Calculated properties

| compound | symmetry | system | method | remark | result |
|---|---|---|---|---|---|
| the transition state of the gas-phase abstraction Ni(Me-amd)2 + CH3 → Ni(CH3NC(CH2)NCH3)(Me-amd) + CH4 | - | doublet path; Me-amd: N,N'-dimethylacetamidinate | ωB97X-D3(BJ) | - | imaginary-mode wavenumber (magnitude) 1741 1/cm; net Hirshfeld charge on the first reactant moiety -0.02 e; summed atomic spin populations Σρ_spin of the reactant 1 fragment 0.47 |
| gaseous Co(acac)(C2H4) | - | name: (acetylacetonato)(ethylene)cobalt | ωB97M-V//ωB97X-D3(BJ) | - | Co 3d AO contribution to the ionized MO (vertical ionization) 91 %; r_rms (ionized orbital, vertical ionization) 1.0 angstrom |
| clean GaAs(110) | - | Pt atom (bonded to 4 C, and to As of the surface) of intact adsorbed Pt(MeCp)Me3, coverage 0.74 per nm² | r²SCAN+rVV10 | partly dissociated, with a bond stretched by over 18% | shortest Pt–C bond length 2.03 angstrom; longest Pt–C bond length 2.29 angstrom; Pt–As bond length to the surface 2.56 angstrom; perpendicular height above the outermost heavy atom of the adsorbate-free substrate 2.2 angstrom |
| SF6 on an a-HfO2 slab with a surface density of 6.7 F per nm² | - | coverage 0.84 per nm², intact | r²SCAN+rVV10 | one small patch, and a learned potential made the glass; the surface is metastable, as it has a lower form | shortest F(adsorbate)-Hf(surface) bond length 2.77 angstrom; largest change in S-F bond length on adsorption 0.032 angstrom |
| tungsten diselenide | - | recoiling W atom, 2H polytype, bonded to 6 Se, 150-atom cell at 0 K, at r2SCAN+rVV10's lattice, kicked about 3° off the line of one of its bonds, away from that neighbour, 42° from pointing at a bonded neighbour, 47° from the c axis, on a line that passes 1.4 Å from the Se atom 3.9 Å ahead | r²SCAN molecular dynamics | not checked against measurements; from the kinematics of one head-on collision with a free atom | lowest H ion impact energy that can deliver the threshold recoil for any residual damage 1090 eV; lowest He ion impact energy that can deliver the threshold recoil for any residual damage 284 eV; lowest B ion impact energy that can deliver the threshold recoil for any residual damage 113 eV; lowest F ion impact energy that can deliver the threshold recoil for any residual damage 69.8 eV; lowest Ar ion impact energy that can deliver the threshold recoil for any residual damage 40.4 eV; lowest As ion impact energy that can deliver the threshold recoil for any residual damage 28.8 eV |
| gaseous AsMe2(SMe) | - | name: (methanethiolato)dimethylarsine | G0W0@ωB97X-D3(BJ)//ωB97X-D3(BJ) | not checked against measurements | BE of occupied level 10 (levels counted from the highest, degeneracies grouped) 20.3 eV; BE of occupied level 11 (levels counted from the highest, degeneracies grouped) 22.3 eV; BE of occupied level 12 (levels counted from the highest, degeneracies grouped) 23.3 eV; BE of occupied level 13 (levels counted from the highest, degeneracies grouped) 24.2 eV |
| gaseous Co(allyl)(CO) | - | name: (allyl)(carbonyl)cobalt | binary-encounter-Bethe (BEB) theory on G0W0 levels//ωB97X-D3(BJ) | not checked against measurements | 50 eV total electron ionisation (EI) cross-section 14.2 Å²; 70 eV total electron ionisation (EI) cross-section 15.3 Å²; 100 eV total electron ionisation (EI) cross-section 15.3 Å²; 200 eV total electron ionisation (EI) cross-section 13.0 Å²; 500 eV total electron ionisation (EI) cross-section 8.19 Å²; 1000 eV total electron ionisation (EI) cross-section 5.14 Å² |
| fluorine at the coincidence-lattice interface between the (001) faces of Cu and TiN | - | one solute atom per 0.83 nm², matched at 13:9 surface cells, rotated by 33.7°, TiN strained by 1.5% and 1.5% | r²SCAN | not checked against measurements; an idealized interface, with no sites tried inside the TiN | E_seg,FS (solute, bulk Cu substitutional site to Cu fracture surface, negative if bound) -3.20 eV |
| gas-phase conversion of Sn(CH3)2(NH2)2 to Sn(CH3)(NH2)3 via protonolysis by NH3 with release of CH4 | - | - | PBE0-D3(BJ)//ωB97X-D3(BJ) | - | H(products) − H(reactants) at 298 K -21.4 kJ mol⁻¹ |
| Cl-for-O substitution in amorphous Ga-Zn oxide with 2 Ga to every 1 Zn | - | mean over sites, Fermi level at the conduction band minimum, against ½Cl2 and ½O2 | HISS | a learned potential made the glass; not checked against measurements; some of its traps are shallow in r2SCAN, and may ionise in a larger cell | formation energy in charge state -1 2.81 eV |
| first intermediate in the aqueous cleavage of the Zr-O bond of Zr(OH)3-OZr(OH)3 (a cluster model of ZrO2) by HO2⁻ (keeping its O-O bond) | - | 3 further explicit waters, etchant at 1 mol/L, a path on which the metal first binds the new group; at this point: with the bond whole and a new group other than water on the metal | ωB97M-V/SMD//B3LYP-D4 | - | Wiberg bond index of the Zr–O bond to the leaving group 0.44 |
| Y,H-codoped polar orthorhombic HfO2 (Pca2₁) with Y on 6.25% of cation sites and H on 3.12% of anion sites | - | stress-free, one quasi-random Hf30Y2O62H2 cell, lowest unconstrained path found for polarization reversal in 32 formula units | HSE06 on r²SCAN+rVV10 geometries | - | calculated E_gap (at the transition state) 5.86 eV |
| reconstructed F-terminated amorphous SiO2 | - | one impact of a neutral 25 eV Kr atom, incident along the normal, aimed at a point 0.1 Å from the highest Si atom, on a line that passes 0.89 Å from F 0.8 Å above the top and 0.10 Å from Si 0.4 Å below the top, slab at 0 K, at the moment of the greatest force on the projectile | r²SCAN molecular dynamics | one trajectory, not a mean; a learned potential made the glass | force on the bombarding species 17.5 eV/Å; internuclear distance between the projectile and the closest Si atom 1.89 angstrom; projectile depth d below the host's uppermost atom (d < 0 above it) -1.05 angstrom |
| c-silicon | - | zinc–selenium complex (ZnSi–SeSi), in its lowest form at each charge | HSE | - | relaxation volume ΔV_rel of the +1 charge state, Fermi energy at the valence band edge 7.5 Å³; relaxation volume for q = +1, EF at the CBM 4.7 Å³; lower bound over defect orientations of the formation energy change per unit tensile biaxial strain in the (001) plane, charge +1, Fermi level at VBM -89 meV/%; biaxial strain coefficient of the defect formation energy ((001) plane, tensile positive), highest value over all orientations, charge state +1, Fermi energy at the valence-band edge -42 meV/%; strain sensitivity of the defect formation energy under [110] uniaxial tensile stress, signed minimum over orientations (q = +1, Fermi level at VBM) -59 meV/%; max ∂E_form/∂ε for [110] uniaxial stress, tension positive, maximum taken over orientations, charge state q = +1, εF = VBM 4 meV/% |
| monoclinic zirconia | - | lanthanum–aluminum complex (LaZr–AlZr), charge -1, spin 1/2, about C1 symmetry, nucleus: O with 1 Al at 1.88 Å, 1 O at 2.12 Å, 1 Zr at 2.15 Å and 1 La at 2.50 Å, with the most spin | HSE | this charge is never the stable one | isotropic part of the ¹⁷O hyperfine tensor -68.2 MHz; anisotropic ¹⁷O hyperfine coupling constant b (A∥ = a + 2b) -80.6 MHz; ¹⁷O CQ -7.82 MHz; nuclear quadrupole coupling asymmetry η 0.70; Voronoi spin population of the atom 0.501 electrons; l = 0 projected spin population in the atom's PAW sphere 0.012 electrons |
| reaction Al(CH3CH(CH2)CH3)2(Cp)* → Al(CH3CH(CH2)CH3)(Cp)* + CH3CH(CH2)CH3* on Al/Cu-terminated η2-CuAl(001) (axes b < c < a) | - | - | RPBE//rev-vdW-DF2 | this method puts whole depositions too far uphill; an adsorbate's ring lies on the surface, and has nearly left its metal | energy change of the surface reaction, each species adsorbed on its own -0.64 eV |
| bulk Ga2O3 crystal | C2/m | etch reaction 1/2 Ga2O3(s) + 3 CH3SH(g) → Ga(SCH3)3(g) + 1.5 H2O(g) | ωB97M-V//r²SCAN+rVV10 | only r2SCAN+rVV10 has a lab check's verdict | energy change of the overall reaction per etched atom 0.80 eV |
| aqueous reaction Si(NHSiH3)2(OH)-OSiH3 + H3O⁺ (acid hydrolysis of the Si-O bond, silicon oxynitride cluster model) | - | 3 further explicit waters, etchant at 1 mol/L, an alternative to the lowest path found, associative path | ωB97M-V/C-PCM//B3LYP-D4 | this method missed its lab check; rough, as a constrained structure stands in for a saddle | ΔG‡ at 25 °C (maximum rise in G from the reactants or any prior minimum) 65.1 kJ mol⁻¹ |
| pristine Ru(0001) | - | C atom (bonded to N and 3 C; C-N 1.50 Å, C-C 1.52 to 1.53 Å) of intact adsorbed Mo(NtBu)2(NMe2)2, coverage 0.63 per nm² | r²SCAN ΔSCF on r²SCAN+rVV10 geometries | its lab check passed, but had no case like this; partly dissociated, with a bond stretched by over 18% | BE(C 1s) relative to the Fermi edge with single-line experimental calibration 285.62 eV |
| wurtzite aluminum nitride | P63mc | zinc–lithium complex (ZnAl–LiAl), charge 0, spin 3/2, about Cs symmetry, nucleus: Zn with 4 N at 1.98 to 2.04 Å, part of the defect, 3.78 Å from the atom with the most spin | DD-PBE0 on HSE06 geometries | - | ⁶⁷Zn electric quadrupole coupling e²qQ/h 23.4 MHz; Voronoi spin population of the atom 0.040 electrons |
| a free-standing (001) film of 6 cation layers cut from polar orthorhombic (Pca21) ZrO2 | - | polar axis c, 1×2 cell, with 2 × (OH⁻ added on the positive face and H⁺ added on the negative face), doped with 1 La for Zr and 1 interstitial H per 53 Å² cell, dopants in the outermost cation layer at the polarization's positive face | r²SCAN on r²SCAN+rVV10 geometries | not checked against measurements | solution energy E_sol referenced to h-La2O3, H2O and m-ZrO2 -1.721 eV per La |
| a-In–Ga–Zn–O with cation ratio In:Ga:Zn = 10:1:1 | - | O atom (bonded to 2 In and 1 Ga; 3.59 Å from the defect) at an O vacancy with one H 2.7 Å away (charge -1; as H on metal; the missing O was bonded to 3 In; the metals nearest to the vacant site are Ga at 1.6 Å, In at 2.1 Å, In at 2.1 Å, In at 2.2 Å and In at 3.9 Å) | HSE06 on r²SCAN geometries | such values missed their lab check; a learned potential made the glass; it may ionize in a larger cell; metals trap two of the electrons, and in HSE06 such forms are almost never as stable as charge +1 | C_Q(¹⁷O) 4.76 MHz |
| anatase TiO2 with 1 Zn for Ti and 1 interstitial Zn in 16 formula units | - | lowest arrangement found, stress-free, space group Pmm2, the ideal anatase cell's axes a ≤ b | LDA | not checked against measurements; functionals give different space groups | a-axis lattice constant 3.761 angstrom; b-axis length 3.792 angstrom; lattice constant c 9.447 angstrom; formula unit volume Vfu 33.68 Å³ |
| atomic H on Si-terminated IrSi(011) (b < a < c setting) with 12.7 F per nm² preadsorbed | - | 1.57 nm² cell | rev-vdW-DF2 | the surface itself rearranges; the layer rearranges into a lower form than its reference; an adsorbed state may be short-lived; the layer has a lower arrangement that the search missed; the search may have missed a lower arrangement of the layer; may include a further rebuilding of the surface; the layer is metastable | shortest adsorbate-to-substrate H–Ir bond distance 1.60 angstrom |